Simulation summary

PBEsol gives Bi$_2$InGaO$_6$ [#187] an average volume per atom of 14.3 Å³/atom.